Computed values

Formula	System	Theory	Remark	Result
H3PO4-assisted hydrolysis of the Si-O bond of Si(CF3)(OH)2-OSiH3 in water (cluster model of a low-k film or silane monolayer)	3 further explicit waters, etchant at 1 mol/L, associative path	ωB97M-V/SMD//B3LYP-D4	this method missed its lab check	Gibbs energy of the third intermediate relative to the separated reactants (adduct, 25 °C) 46.3 kJ/mol; Gibbs energy of the fourth transition state relative to the separated reactants (Si-O breaks, 25 °C) 48.4 kJ/mol; Gibbs energy of the product complex relative to the separated reactants (25 °C) 29.8 kJ/mol
aqueous cleavage of the Si-O bond of Si(NH2)(OH)2-OSiH3 (a cluster model of silicon oxynitride) by HO2⁻ (keeping its O-O bond)	3 further explicit waters, etchant at 1 mol/L, associative path	PBE0-D3(BJ)/SMD//B3LYP-D4	this method missed its lab check	Gibbs energy of the third intermediate relative to the separated reactants (adduct, 25 °C) 6.7 kJ/mol; Gibbs energy of the fourth transition state relative to the separated reactants (Si-O breaks, 25 °C) 40.9 kJ/mol; Gibbs energy of the product complex relative to the separated reactants (25 °C) -24.6 kJ/mol
aqueous cleavage of the Si-N bond of the silicon oxynitride cluster model Si(OSiH3)2(NH2)-NHSiH3 by F⁻ with NH4⁺	3 further explicit waters, etchant at 1 mol/L, its parts already together, associative path	ωB97M-V/C-PCM//B3LYP-D4	this method missed its lab check	Gibbs energy of the third intermediate relative to the separated reactants (adduct, 25 °C) 27.4 kJ/mol; Gibbs energy of the fourth transition state relative to the separated reactants (H transfer, 25 °C) 28.7 kJ/mol; Gibbs energy of the fourth intermediate relative to the separated reactants (adduct, 25 °C) 24.6 kJ/mol; Gibbs energy of the fifth transition state relative to the separated reactants (H transfer, 25 °C) 31.0 kJ/mol; Gibbs energy of the fifth intermediate relative to the separated reactants (adduct, 25 °C) -9.4 kJ/mol; Gibbs energy of the sixth transition state relative to the separated reactants (Si-N breaks, 25 °C) 3.4 kJ/mol
cleavage of the Si-N bond in SiF3-NHSiH3 (a Si3N4 model cluster) by aqueous F⁻	4 further explicit waters, etchant at 1 mol/L, associative path	LC-ωPBE-D3(BJ)/SMD//B3LYP-D4	this method missed its lab check	Gibbs energy of the third intermediate relative to the separated reactants (adduct, 25 °C) -53.9 kJ/mol; Gibbs energy of the fourth transition state relative to the separated reactants (Si-N breaks, 25 °C) -29.0 kJ/mol; Gibbs energy of the product complex relative to the separated reactants (25 °C) -45.0 kJ/mol